Calculated properties

According to DFT-PBE, orthorhombic Pt2CoNiCu4Al8 [Fmm2, #42] has a heat of formation of -0.5 eV atom⁻¹.

According to PBE+D3(BJ), a sheet of MnBi2Te4 [R-3m] (1 layer) has a heat of formation of -0.1 eV atom⁻¹.